Crystal; Symmetry; System; Method; Remark; Surface energy [J/m2]
intermetallic Hf4In5Al(1 3 0); P4/m, No. 83; -; r²SCAN+rVV10; -; 1.61
O26 Si4 Sr3 Ta6(0001); P-62m, No. 189; -; r2SCAN; -; 0.91
C1 F2 N2 Sr2(1 0 0); Cmce, No. 64; -; r²SCAN+rVV10; -; 0.91
intermetallic LaNi4Pt(1 3 1); Cmmm, No. 65; -; r2SCAN; -; 1.82
Zr6Ru7Ga17; Fm-3m; (111) surface; r2SCAN; -; 1.68
CaTi2SnO6 (calcium titanium tin oxide); Amm2, No. 38; (0 1 1)-oriented surface; PBEsol; may be polar; 0.90
SrPbLa8Si6O26; P3; (10-11) surface; r2SCAN; -; 1.14
Mo2N (molybdenum nitride); I41/amd, No. 141; (1 0 5)-oriented surface; r2SCAN; -; 2.42
Nb6OsPt; Pm-3; (110) surface; r2SCAN; -; 2.88
intermetallic Y2Ru2Al(0 0 1); Immm, No. 71; -; r2SCAN; -; 1.28
intermetallic Y5Ir3(1 1 0); P4/ncc, No. 130; -; r2SCAN; -; 1.28
Al1 B2 O6 Sb1(1 0 -1); C2, No. 5; -; r2SCAN; perhaps lowered by a distortion; 0.95
Cd2 Mg1 S1 Te2(3 1 2); Imm2, No. 44; -; r²SCAN+rVV10; -; 0.45
intermetallic LaNi4Bi12(1 1 0); Im-3, No. 204; ISPIN = 1; r²SCAN+rVV10; -; 0.61
Zn4SeS3; P-43m; (331) surface; r²SCAN+rVV10; -; 0.83
Zr4Pt2N (zirconium platinum nitride); Fd-3m, No. 227; (3 3 1)-oriented surface; r2SCAN; -; 2.16
Ti4ZnN2 (titanium zinc nitride); P63/mmc, No. 194; (10-11)-oriented surface; r2SCAN; -; 2.13
B2 Ge1 Ni1 O6(10-14); R-3, No. 148; -; r2SCAN; -; 0.97
Cu3Pd13S7; R3m; (0001) surface; RPBE; -; 0.70
ScTi9N9; P-1; (103) surface; r2SCAN; -; 1.55
Pt5CdP; P4/mmm; (001) surface; r2SCAN; -; 1.36
intermetallic LaEuMg4(1 0 0); F-43m, No. 216; -; r²SCAN+rVV10; -; 0.93
AgRhO2 (silver rhodium oxide); P63/mmc, No. 194; (10-10)-oriented surface; r²SCAN+U+rVV10; -; 1.48
Hf4Se (hafnium selenide); I-42d, No. 122; (1 0 0)-oriented surface; r2SCAN; -; 1.92